When a two-atom system of uncharged C and Ne in free space (lowest electronic state found, relative to the separated-atom limit) is calculated with scalar-relativistic PBE0 (remark: not checked against measurements), the V(r = 0.3 Å) is 668.7 eV, the V(r = 0.35 Å) is 476.4 eV, the V(r = 0.4 Å) is 341.1 eV, the V(r = 0.45 Å) is 245.4 eV, the V(r = 0.5 Å) is 177.8 eV and the V(r = 0.6 Å) is 95.98 eV.
When the initial uptake of bis(2,4-dimethylpentadienyl)ruthenium with no inhibitor on native tungsten oxide, modeled as amorphous WO3 with 4.1 OH groups per nm², relative to amorphous SiO2 with 4.1 OH groups per nm² (at 10 Pa precursor) is calculated with transition-state theory on optB88-vdW//r2SCAN+rVV10 (no better than guessing on published processes) (remark: r2SCAN+rVV10 missed its lab check on sticking probabilities; first steps on ideal surfaces, not a film's selectivity; one patch of a glass that a learned potential made; the limits are for a further step that takes 1 s or no time; the slab has a lower form; this approach missed its lab check on selectivity; uptake on SiO2 is rough), the lower end of the estimated range of log10 of the oxidised W versus SiO2 uptake-rate ratio at 150 °C is 0.0 and the upper bound on log10(rox-W/r_SiO2) at 150 °C is 6.0.
We ran transition-state theory on r2SCAN-D4//PBE0-D3(BJ) on the gas-phase reaction SiH3(NiPr2) + NH3 → SiH3(NH2) + HNiPr2 (remark: not checked against measurements; the barrier from the reactants' complex may be much higher) and found that its base-10 logarithm of the per-molecule reaction rate in s⁻¹ at 200 °C and p(co-reactant) = 100 Pa is -10.3, its base-10 logarithm of the per-molecule reaction rate in s⁻¹ at 300 °C and p(co-reactant) = 100 Pa is -8.2 and its base-10 logarithm of the per-molecule reaction rate in s⁻¹ at 400 °C and p(co-reactant) = 100 Pa is -6.7.
When the aqueous oxidation of the Si-Si bond of Si(OH)3-SiH3 (a cluster model of silicon) by peracetic acid with HF (3 additional explicit water molecules, 1 M preassociated etchant, stepwise oxidation) is calculated with ωB97M-V/SMD//B3LYP-D4 (remark: this method missed its lab check), the gas-phase electronic component of the free-energy barrier at 25 °C is 0.1 kJ mol⁻¹, the continuum solvation correction ΔΔG_solv to the free-energy barrier at 25 °C is 20.2 kJ mol⁻¹, the zero-point energy contribution to the Gibbs free energy of activation at 25 °C is 3.7 kJ mol⁻¹, the thermal enthalpy correction to ΔG‡ (excluding ZPE) at 25 °C is -4.2 kJ mol⁻¹ and the entropic contribution (−TΔS‡) to the Gibbs free energy of activation at 25 °C is 61.8 kJ mol⁻¹.